DFT results

| Compound | Symmetry | System | Method | Remark | Result |
|---|---|---|---|---|---|
| C | Fd-3m | Pd on C's site, charge +2, no free-carrier scattering, 1e20 defects/cm³ | PBEsol (partly with r²SCAN force constants) + T-matrix and Boltzmann transport | the same calculation in r2SCAN missed its lab check on dopants that give free carriers; from a small supercell, whose images affect the defect strongly | avg. phonon-defect scattering rate (ΔIFC only, f = 4 THz) 0.26 ns⁻¹; avg. phonon-defect scattering rate (ΔIFC only, f = 6 THz) 1.5 ns⁻¹; avg. phonon-defect scattering rate (ΔIFC only, f = 8 THz) 6.0 ns⁻¹; avg. phonon-defect scattering rate (ΔIFC only, f = 12 THz) 190 ns⁻¹; avg. phonon-defect scattering rate (ΔIFC only, f = 16 THz) 130 ns⁻¹; avg. phonon-defect scattering rate (ΔIFC only, f = 24 THz) 96 ns⁻¹ |
| dissociative attachment process e + SiH₂(PH₃) → H + SiH(PH₃)⁻ in the gas phase | - | - | r²SCAN-D4//ωB97X-D3(BJ) | not checked against measurements | thermodynamic threshold energy at 0 K 2.37 eV |
| Mo(CH₂CHCH₂) adsorbed on the Mo (110) facet | - | - | optB88-vdW//rev-vdW-DF2 | the same calculation in rev-vdW-DF2 missed its lab check | formation energy relative to Mo(s), CH₄(g) and H₂(g) 2.41 eV |
| P(CH₃)₃ adsorbed on the Cu (111) facet | - | - | detailed balance with unit sticking on rev-vdW-DF2 | this method missed its lab check on binding energies | common logarithm of the desorption rate coefficient k_des in s⁻¹ at 200 °C 1.7; common logarithm of the desorption rate coefficient k_des in s⁻¹ at 300 °C 4.2; common logarithm of the desorption rate coefficient k_des in s⁻¹ at 400 °C 6.0 |
| chlorine-on-oxygen substitutional defect in InGaZnO₄ (amorphous, 3 K/ps cooling) | - | at an O site originally bonded to Zn at 1.98 Å, In at 2.15 Å, In at 2.17 Å, In at 2.19 Å | DFT (r2SCAN) | a learned potential made the glass; not checked against measurements; one site in one model; in a larger cell the conduction band may take its electrons; includes a lasting rearrangement of the glass | (+1/−1) thermodynamic transition level below the conduction band edge -1.12 eV |
| elementary step AlH(CH₃)₂Cl* + TiCl₃* → Al(CH₃)₂Cl* + TiHCl₃* on the Al-terminated (110) surface of γ-TiAl | - | - | harmonic transition-state theory on RPBE//rev-vdW-DF2 | a bond is so stretched that an adsorbate may be little more than its pieces; may include the slab's own magnetism; the barrier may be far too high, as the path may not begin at the reactant's lowest pose; the path may not begin at the reactant's pose; no saddle, as the path falls straight to the products | log10 k_fwd (s⁻¹ per site, unit coverages) at 200 °C 6.4; log10 k_fwd (s⁻¹ per site, unit coverages) at 300 °C 7.5; log10 k_fwd (s⁻¹ per site, unit coverages) at 400 °C 8.3 |
| a-SiO₂ slab with 4.1 surface OH per nm² | - | tetrakis(dimethylamido)hafnium adsorbed on a full inhibitor layer of HCOOH (bound by HCOOH + OH* → CHO2* + H2O; 4.1 per nm²), less one molecule per cell,, 1.45 nm² cell | r²SCAN+rVV10 | not checked against measurements; one patch of a glass that a learned potential made; the slab has a lower form | molecular E_ads, negative for exothermic adsorption -1.11 eV |
| the gas-phase dissociative electron attachment e⁻ + Zr(NEt2) → Zr + NEt2⁻ | - | - | CCSD(T)//ωB97X-D3(BJ) | not checked against measurements; a ground state's spin is unsure; an atom's spin-orbit lowering may be too small | thermodynamic threshold energy at 0 K 2.87 eV |
| C54-TiSi₂(111), Si-terminated: cyclo[CCHCHCHCHCH]* → cyclo[CCCHCHCHCH]* + H* | - | - | optB88-vdW//rev-vdW-DF2 | the same calculation in rev-vdW-DF2 missed its lab check | reaction barrier measured from the adsorbed reactant 1.29 eV |
| Si (Fd-3m) with As on 1.56% of the Si sites (7.7×10²⁰ cm⁻³) | - | periodic array of neutral dopants, at the undoped r2SCAN lattice, no spin-orbit coupling | DFT (r2SCAN) | not checked against measurements | Fermi energy measured from the bottom of the conduction band for rigid filling of the undoped host bands with as many electrons 0.237 eV; rigid-band density of states at the Fermi level of the undoped host at the same electron concentration 6e+21 per eV per cm³ |
| monolayer WSe₂ | - | recoil ejection of Se from the surface, kick along the outward normal to the Se atom, which has 3 Se-W bonds to the surface and is outermost, 1.51 nm² cell at 0 K, one trajectory after a recoil of 6.259 eV | r²SCAN molecular dynamics | - | surface-normal KE of Se (t = 14.93 fs) 4.82 eV; surface-normal KE of Se (t = 32.44 fs) 2.79 eV; surface-normal KE of Se (t = 52.03 fs) 1.41 eV; surface-normal KE of Se (t = 86.06 fs) 0.68 eV; surface-normal KE of Se (t = 128.06 fs) 0.49 eV; surface-normal KE of Se (t = 176.06 fs) 0.37 eV |
| polar orthorhombic (Pca21) HfO2 with Lu on 3.12% of the cation sites and Ta on 3.12% of the cation sites | - | stress-free, one quasi-random Hf30LuTaO64 cell, uniform polarization reversal with the polar and spacer layers swapping roles | DFT (LDA) | not checked against measurements | energy offset of the reversed-polarization state from the starting state, without dopant migration 0.0 meV per formula unit; ferroelectric polarization Ps along c, half of the total reversal 2P_s 56.8 μC/cm2 |
| Rh(C₂H₅)Cl₂(ads) → RhCl₂(ads) + C₂H₅(ads) on Rh(111) | - | - | harmonic transition-state theory on optB88-vdW//rev-vdW-DF2 | the same calculation in rev-vdW-DF2 missed its lab check on barriers | log10(kf/s⁻¹) at 200 °C 6.8; log10(kf/s⁻¹) at 300 °C 7.7; log10(kf/s⁻¹) at 400 °C 8.4; common logarithm of the rate constant of the back reaction in s⁻¹ per site, at 300 °C and unit coverages 6.8 |
| single gas-phase pair of neutral V and Y atoms | - | lowest electronic state found, spin-unrestricted | scalar-relativistic Hartree-Fock | unlike r2SCAN's | excess of α over β electrons at an interatomic distance of 1.5 Å 4; excess of α over β electrons at an interatomic distance of 1.6 Å 6; excess of α over β electrons at an interatomic distance of 1.8 Å 6; excess of α over β electrons at an interatomic distance of 2 Å 6; excess of α over β electrons at an interatomic distance of 2.2 Å 6 |
| 4H-SiC | P6₃mc, no. 186 | pair made of a germanium dopant on a silicon site and a silicon-site vacancy (Ge_Si–V_Si), in the lowest form on its migration path | DFT (r2SCAN) | a rival form or path lies close; the pair may not be bound; not checked against measurements | V_rel (q = 0) -5.9 Å³ |
| Ga₂O₃ (amorphous) | - | Ga atom (bonded to 5 O; 3.97 Å from the defect) at an O vacancy holding two H (charge 0; as two H on metals; the missing O was bonded to 4 Ga; nearest metals Ga at 1.8 Å, Ga at 2.1 Å, Ga at 2.2 Å, Ga at 2.3 Å and Ga at 3.2 Å) | DFT (r2SCAN) | such values missed their lab check; a learned potential made the glass | quadrupole interaction constant C_Q of the ⁷¹Ga nucleus 14.9 MHz; asymmetry parameter η of the electric field gradient tensor 0.63 |
| gaseous MoH4⁻ | - | quartet, anion of: molybdenum tetrahydride | ωB97X-D3(BJ) | - | minimum center–ligand bond length r(Mo–H) 1.773 angstrom; longest center-to-ligand Mo–H distance 1.784 angstrom; min ∠H-Mo-H 85 °; maximum H–Mo–H valence angle 125 ° |
| short-circuited metal-ferroelectric-metal capacitor of P4mm BaTiO₃(001) with SrO-terminated SrRuO₃(001) as the metal | - | 17 cation planes thick, ending in TiO2, cubic perovskite SrRuO3 strained to fit the film, abrupt single-domain model, with Hf in place of all the outermost cations at its top interface | LDA on r²SCAN+rVV10 geometries | not checked against measurements | up-polarity energy with respect to down polarity 0.03 J/m^2 |
| gaseous In(EtCp)Me2 | - | name: (ethylcyclopentadienyl)dimethylindium | ωB97M-V//ωB97X-D3(BJ) | - | In(5p) character of the attached electron's orbital in the anion's rearranged structure 46 %; In(5s) character of the attached electron's orbital in the anion's rearranged structure 21 %; C(2p) character of the attached electron's orbital in the anion's rearranged structure 19 %; H(1s) character of the attached electron's orbital in the anion's rearranged structure 5 %; weight of the added electron's orbital outside the occupied free-atom shells after rearrangement of the anion 6 %; excess-electron orbital RMS radius, rearranged anion 2.4 angstrom |
| wurtzite AlN | - | carbon dopant on an aluminum site (C_Al), charge +1 | hybrid DFT (HSE06) | - | C self-force constant along the softest principal axis 24.6 eV/Å²; middle eigenvalue of the on-site force-constant matrix of C 24.6 eV/Å²; maximum principal value of the onsite force-constant tensor Φii of the carbon atom 26.4 eV/Å² |
| a-Si₃N₄ with an areal density of 4.3 per nm² for NH₂ and 4.3 per nm² for NH | - | reaction CH3O3S* + H2 → MeSO3H + H* at a full inhibitor layer of methanesulfonic acid (bound by MeSO3H + NH2* → CH3SO3* + NH3; 3.4 per nm²), 1.16 nm² cell | r²SCAN+rVV10 | one patch of a glass that a learned potential made; the slab has a lower form | Bader charge of the reacting Si atom at the transition state 3.18 e |
| 2H-WS2 | P63/mmc | interstitial N | hybrid DFT (HSE06) | a lower state may be missing; this method missed its lab check on levels | luminescence band width at room temperature for capture of an electron by the defect with charge 0 0.22 eV |
| first intermediate in the H₂SO₄-assisted hydrolysis of the Si-N bond of the silicon nitride cluster model Si(NH₂)₂F-NHSiH₃ in aqueous solution | - | 3 further explicit waters, etchant at 1 mol/L, its parts already together, associative path; at this point: adduct | B3LYP-D4/C-PCM | - | Si(central)–N(leaving) bond length 1.714 angstrom; new Si–O bond length 1.708 angstrom; angle subtended at the central atom by the added group and the leaving group 121 ° |
| cyclo-CH(O)CHCHCHCHCH adsorption structure on Ru(101̄5) | - | - | rev-vdW-DF2 | - | q_Bader(ads) -0.81 e; adsorbate-induced work function change, one adsorbate per 1.35 nm² -0.33 eV; harmonic ν_max of the adsorbate 3059 cm-1 |
| amorphous In-Zn-O with In:Zn = 1:5 | - | Zn atom (bonded to 4 O; 2.41 Å from the defect) at interstitial H (charge -1; as H on metal; nearest metals Zn at 1.6 Å, Zn at 1.7 Å, Zn at 2.4 Å, Zn at 2.6 Å and Zn at 3.1 Å) | HSE06 on r²SCAN geometries | such values missed their lab check; a learned potential made the glass; usually not the lowest form at this charge | QCC C_Q for Zn-67 33.1 MHz |
| wurtzite GaN doped with Be on 18.8% of cation sites and charge-compensated by vacancies on 6.25% of the N sites | - | stress-free, one quasi-random Ga39Be9N45 cell, single domain | DFT (r2SCAN) | not checked against measurements | stiffness tensor element c11 313 GPa; stiffness tensor element c12 118 GPa; stiffness tensor element c13 89 GPa; stiffness tensor element c33 347 GPa; stiffness tensor element c44 84 GPa |
| oxygen interstitial close to the amorphous HfO₂/amorphous InGaZn₄O₇ interface | - | 7.1 Å into the amorphous InGaZn4O7 from interface 1, bonded to 1 In + 1 O + 1 Zn at charge 0, bonded to 1 Ga + 1 In + 1 Zn at charge -2 | hybrid DFT (HSE06) | one site in one model; a metastable level; the glass itself may hold the carrier; the defect moves or rebonds away from this site; this method missed its lab check; includes rebonding | mass-weighted structural difference between the equilibrium geometries in charge states 0 and -1 16.3 amu^½ Å |
| Ge(GeH₃)₃–OH + H₃PO₄ reaction in water (Ge–O cleavage, cluster model of Ge) | - | 3 further explicit waters, etchant at 1 mol/L, associative path | ωB97M-V/SMD//B3LYP-D4 | this method missed its lab check; rough, as its top isn't a saddle | Gibbs free energy barrier at 25 °C (largest rise from the reactants or any preceding minimum) 49.1 kJ/mol; per-bond log10 TST rate (rate in s⁻¹) for 1 M etchant at T = 25 °C 4.2; log10 of the dilute-limit bimolecular TST rate constant per bond in M⁻¹ s⁻¹ at 25 °C 4.2 |
| dissociation of adsorbed Ti(NH)Cl₂ into adsorbed Ti(NH)Cl and Cl on the N/Ti-terminated TiN(100) surface | - | - | harmonic transition-state theory on rev-vdW-DF2 | this method missed its lab check on barriers | log10(kf/s⁻¹) at 200 °C -0.3; log10(kf/s⁻¹) at 300 °C 2.0; log10(kf/s⁻¹) at 400 °C 3.6; common logarithm of the rate constant of the back reaction in s⁻¹ per site, at 300 °C and unit coverages 9.8 |
| (2×1)-reconstructed Ge(100) surface with each dimer atom capped by a single H | - | etch step (*Ge)2GeF2 + H2O(g) → (*Ge)GeF2(OH) + *GeH (H2O breaking the Ge-Ge back bond; once the site has reacted with 1 HF), 1.28 nm² cell | RPBE//r²SCAN+rVV10 | not checked against measurements | initial-state adsorption energy Ead (negative for binding) 0.05 eV; E_rxn (product minus isolated reactants) 0.66 eV |
| amorphous fluorinated silicon oxide (SiOF) with 7 at.% fluorine (simulation cell Si₃₆F₈O₆₈) | - | reaction Si-O + NH3 → Si-NH2 + H-O of one molecule with one Si-O bond, at one 1.62 Å bond picked as typical, with the attacked Si bonded to 4 O, and the leaving O to 2 Si at an angle of 141° to the bond | r²SCAN+rVV10 | the glass is a bond-switching model | change in zero-point energy on forming the prereaction complex from the gas-phase molecule and the empty glass 0.06 eV; zero-point vibrational energy (ZPVE) correction to the saddle-point energy relative to the free molecule and the gas-free glass 0.09 eV; zero-point vibrational energy correction to the reaction energy (isolated molecule and bare glass as reactants) 0.08 eV |
| the gas-phase reaction Ti(NMe2)3(StBu) → Ti(NMe2)3 + StBu | - | - | PBE0-D3(BJ) | - | length of the Ti-S bond to the dissociating ligand before dissociation 2.345 angstrom; summed Wiberg-Mayer bond order to the departing ligand 0.85; k_rel (relaxed force constant) of the bond undergoing dissociation 156 N/m; total Bader charge of the departing ligand in the reactant complex -0.60 e; electronic dissociation energy to unrelaxed fragments 367 kJ/mol |